Compound & Theory & Remark & Result \\
\hline
a-Ba$_{12.8}$Zr$_3$Te$_{21.8}$O$_{62.4}$ & r2SCAN+rVV10 & a learned potential made the glass & density 5.280 g/cm³; Young's modulus 37.5 GPa; mean coordination of the cations 5.20; mean bond length 2.375 Å; formation energy -1.98 eV/atom \\
amorphous germanium-arsenic-selenium-sulfur (20 at.% Ge, 21 at.% As, 39 at.% Se and 20 at.% S) & r2SCAN+rVV10 & a learned potential made the glass & density 3.878 g/cm³; Young's modulus 16.8 GPa; mean coordination 2.61; mean bond length 2.361 Å; formation energy -0.153 eV/atom \\